WC run on NbS₂, isolated sheet, +1% uniaxial strain in its plane, at right angles to a shortest lattice vector finished: density of states within about 0.2 eV of the Fermi level = 0.626 states/eV per atom, energy relative to the unstrained cell = 0.889 meV/atom, uniaxial stress, positive in tension = 0.877 N/m
OFR2 run on tetragonal Ba₂SrFeS₆ in I4/m, No. 87 finished: density of states within about 0.2 eV of the Fermi level = 0.667 states/eV per atom, spin polarisation near the Fermi level = -68.41 %, largest spin moment on one atom = 2.221 μB
r2SCAN+SOC run on tetragonal YCd₂Al₂ in I4/mmm, No. 139 finished: density of states within about 0.2 eV of the Fermi level = 0.220 states/eV per atom
vdW-DF2 run on SnPtTe4 in C2/m finished: density of states within about 0.2 eV of the Fermi level = 0.365 states/eV per atom
DFT (r2SCAN) run on tetragonal Cu₂CrSiSe₄ in I4̄2m, No. 121 finished: density of states within about 0.2 eV of the Fermi level = 0.166 states/eV per atom, spin polarisation near the Fermi level = 99.98 %, largest spin moment on one atom = 3.826 μB
SCAN run on monoclinic AuAg₄CuSn₄ in Pm, No. 6, at 4 GPa finished: density of states within about 0.2 eV of the Fermi level = 0.288 states/eV per atom
vdW-DF2 run on monoclinic ordered Ge₀.₇₅Sn₀.₂₅C in Pm, No. 6 finished: density of states within about 0.2 eV of the Fermi level = 0.287 states/eV per atom
HSE12s run on rhombohedral TaNb₂WC₄ in R3m, No. 160, on the lattice of ZrNb2WC4 finished: density of states within about 0.2 eV of the Fermi level = 0.304 states/eV per atom
DFT (r2SCAN) run on tetragonal Sr₂HfNiO₆ in P4/mmm, No. 123, -0.75% biaxial strain in the (110) plane (remark: doubtful: the average over energy may be far from the value at the Fermi level itself, and can even change the other way) finished: density of states within about 0.2 eV of the Fermi level = 0.400 states/eV per atom
WC run on tetragonal HfMnIr₂Co₂Al₂ in P4̄m2, No. 115 finished: density of states within about 0.2 eV of the Fermi level = 0.198 states/eV per atom, spin polarisation near the Fermi level = 92.76 %, largest spin moment on one atom = 3.037 μB
DFT (r2SCAN) run on orthorhombic Mg₂ScIn₃ in Cmmm, No. 65, on the lattice of Mg2YIn3 finished: density of states within about 0.2 eV of the Fermi level = 0.450 states/eV per atom
rSCAN run on tetragonal SrFeHgGa₂ in P4/mmm, No. 123 (remark: not the ground state; doubtful) finished: density of states within about 0.2 eV of the Fermi level = 0.352 states/eV per atom
DFT-PBEsol run on cubic Laves phase PuRu₂ finished: density of states within about 0.2 eV of the Fermi level = 2.484 states/eV per atom, spin polarisation near the Fermi level = 56.85 %, largest spin moment on one atom = 4.577 μB
DFT (r2SCAN) run on tetragonal BaAgCuBi₂ in P4/nmm, No. 129, on the lattice of BaAgCuSb2 finished: density of states within about 0.2 eV of the Fermi level = 0.345 states/eV per atom
PBEsol+SOC run on tetragonal CoNi₇Si₂ in I4/mmm, No. 139 (remark: not the ground state; doubtful) finished: density of states within about 0.2 eV of the Fermi level = 0.878 states/eV per atom
hybrid DFT (HSE06) run on hexagonal SrInAs in P6̄m2, No. 187 finished: density of states within about 0.2 eV of the Fermi level = 0.341 states/eV per atom, mean Fermi velocity = 6.268 10⁵ m/s
WC run on FeIr4Mg3 in P4/mmm finished: density of states within about 0.2 eV of the Fermi level = 0.685 states/eV per atom, spin polarisation near the Fermi level = 40.33 %, largest spin moment on one atom = 2.776 μB
optB88-vdW run on A15 Mo₃Si, -1.5% uniaxial strain along [001] (remark: doubtful) finished: density of states within about 0.2 eV of the Fermi level = 0.505 states/eV per atom
r2SCAN-L run on rhombohedral CoNi₄ in R3̄m, No. 166, +2.4% uniaxial strain along [0001], other dimensions held finished: density of states within about 0.2 eV of the Fermi level = 1.226 states/eV per atom, spin polarisation near the Fermi level = -74.64 %, largest spin moment on one atom = 1.759 μB
MS1 run on hexagonal Zr₃N in P6₃22, No. 182, on the lattice of Zr3O (remark: doubtful: the average over energy may be far from the value at the Fermi level itself, and can even change the other way) finished: density of states within about 0.2 eV of the Fermi level = 0.610 states/eV per atom
DFT-PBEsol run on tetragonal MoCrIr₆ in P4/mmm, No. 123, -4.5% uniaxial strain along [100], other dimensions held finished: density of states within about 0.2 eV of the Fermi level = 0.637 states/eV per atom, spin polarisation near the Fermi level = 36.04 %, largest spin moment on one atom = 1.761 μB, energy relative to the unstrained cell = 72.11 meV/atom, uniaxial stress, positive in tension = -39.54 GPa
HSE03 run on cubic Ni₂CuSn in Fm3̄m, No. 225, +3% uniaxial strain along [110], other dimensions held finished: density of states within about 0.2 eV of the Fermi level = 0.405 states/eV per atom, mean Fermi velocity = 8.354 10⁵ m/s, energy relative to the unstrained cell = 8.721 meV/atom, uniaxial stress, positive in tension = 6.870 GPa
DFT (r2SCAN) run on monoclinic Li₅SbO₄ in C2/m, No. 12 finished: density of states within about 0.2 eV of the Fermi level = 0.330 states/eV per atom
DFT (LDA) run on hexagonal Hf₃Sn in P6₃/mmc, No. 194 finished: density of states within about 0.2 eV of the Fermi level = 0.767 states/eV per atom
r2SCAN+SOC run on Hf4Mo in R-3m finished: density of states within about 0.2 eV of the Fermi level = 0.799 states/eV per atom
DFT-PBEsol run on trigonal CaScPd₂As₂ in P3̄m1, No. 164, on the lattice of CaLaPd2As2 finished: density of states within about 0.2 eV of the Fermi level = 0.555 states/eV per atom
vdW-DF-cx run on cubic Ca₂Au₆In in Fm3̄m, No. 225 finished: density of states within about 0.2 eV of the Fermi level = 0.263 states/eV per atom
SG4 run on orthorhombic Au₃B₂ in Imma, No. 74, on the lattice of Ir3B2 finished: density of states within about 0.2 eV of the Fermi level = 0.346 states/eV per atom
DFT (r2SCAN) run on tetragonal TaMnGa in I4mm, No. 107 finished: density of states within about 0.2 eV of the Fermi level = 0.693 states/eV per atom, mean Fermi velocity = 2.911 10⁵ m/s, spin polarisation near the Fermi level = -22.24 %, largest spin moment on one atom = 2.672 μB
DFT-PBEsol run on cubic InVF₆ in Fm3̄m, No. 225 (remark: doubtful: the average over energy may be far from the value at the Fermi level itself, and can even change the other way) finished: density of states within about 0.2 eV of the Fermi level = 1.005 states/eV per atom
WC run on orthorhombic TiGa₂ in Cmmm, No. 65 finished: density of states within about 0.2 eV of the Fermi level = 0.408 states/eV per atom
SCAN run on cubic CaVO3 in Pm-3m, on the lattice of SrVO3 finished: density of states within about 0.2 eV of the Fermi level = 0.293 states/eV per atom, spin polarisation near the Fermi level = 90.95 %